Calculated properties

We ran r²SCAN+rVV10 on the reaction Al(iBu)3 → AlC8H18* + C4H9* (Al(iBu)3 = triisobutylaluminium) on amorphous SiO2 with 4.1 OH per nm² (1.45 nm² cell) (remark: one patch of a glass that a learned potential made; the slab has a lower form) and found that its Bader partial charge on the reacting Si atom in the transition-state structure is 3.25 e, its Bader partial charge on the reacting O atom in the transition-state structure is -1.75 e, its Bader partial charge on the reacting Al atom in the transition-state structure is 2.40 e and its Bader partial charge on the reacting C atom in the transition-state structure is -0.76 e. When the reaction Ru(chd)(CO)3 → RuC9H8O3(NH2)* (in which the surface's Si-N bond parts, with what it took from the surface in brackets; Ru(chd)(CO)3 = tricarbonyl(1,3-cyclohexadiene)ruthenium) at a full inhibitor layer of acetylacetone (enol) (bound by Hacac + NH2* → C5H7O2* + NH3; 3.4 per nm²), less one molecule per cell, on a-Si₃N₄ surface bearing 4.3 NH₂ groups and 4.3 NH groups per nm² (1.16 nm² cell) is calculated with r²SCAN+rVV10 (remark: one patch of a glass that a learned potential made; the slab has a lower form), the Bader partial charge on the reacting Si atom in the transition-state structure is 3.07 e, the Bader partial charge on the reacting N atom in the transition-state structure is -1.37 e, the Bader partial charge on the reacting C atom in the transition-state structure is 1.02 e and the Bader partial charge on the reacting O atom in the transition-state structure is -1.41 e.